First-principles data

Crystal & Space group & Case & Theory & Remark & Result \\
\hline
Ca6ZrSe8 & Fm-3m & neutral Zr-on-Ca antisite, 30-atom cell, μ_i = μ_i(pure element) & LDA & doubtful: it includes the strain energy of another functional's geometry & defect formation enthalpy ΔH_f 2.65 eV \\
Ti6O & P-31c & Se incorporated on the O sublattice, site fraction 1/6 & r²SCAN & - & substitution energy 5.40 eV \\